calcium copper iron oxide (Ca2CuFeO4) in P4/mmm by DFT-PBEsol -> volume 11.6 Å³/atom